4H-SiC (P63mc), Sc on Si's site, 4H polytype, quasi-cubic (k) Si site, charge -1 | r2SCAN | distance from Sc to C (the 3 nearest C) 2.10 Å | stretching force constant between Sc and C (the 3 nearest C) 11.0 eV/Å² | distance from Sc to C (the 4th nearest C) 2.14 Å | stretching force constant between Sc and C (the 4th nearest C) 9.5 eV/Å²